Simulation summary

## Y2AlTe in Cmcm, point defect V_{Te}^0, under tellurium-rich conditions
r2SCAN+rVV10 results
E_f: 4.2 eV

## PdAl4Si in R-3m
r2SCAN results
bulk modulus B: 99 GPa

## Cu3PSe2S2 in Pmn21
r2SCAN results
shear modulus: 34 GPa
E: 90 GPa

## Nb3Te4 in P63/m
PBEsol results
net spin moment: 0.0 μB per atom